Simulation summary

We ran r2SCAN on CaNi₂P₂ (space group I4/mmm) and found that its net moment is 0.00 μB/atom.
When Ag₂BiTeI₃ (space group Amm2) is calculated with r²SCAN+rVV10, the density is 6.40 g/cm³, the energy above competing phases is 18 meV/atom and the cohesive energy is 2.56 eV/atom.